crystal; space group; theory; compression modulus [GPa]
La4SbP2Se; P2/m; PBEsol; 72